We ran GGA-PBE on InGaPSb (Pmm2) and found that its lowest optical phonon at the zone centre (negative if imaginary) is 56.47 cm⁻¹.